Computed values

LAK on r2SCAN geometries predicts that an O atom (bonded to 2 In and 1 Ga; 2.63 Å from the defect) at interstitial H (charge -1; as a hydroxyl; nearest metals Zn at 2.4 Å, Zn at 2.5 Å, Zn at 2.6 Å, In at 3.3 Å and Ga at 3.4 Å) in a-InGaZnO4 (low density, 5.53 g/cc) (remark: such values missed their lab check; a learned potential made the glass; it may ionize in a larger cell; metals trap two of the electrons, and in HSE06 such forms are almost never as stable as charge +1; includes a lasting rearrangement of the glass) has a ¹⁷O quadrupole coupling constant (C_Q) of 4.51 MHz.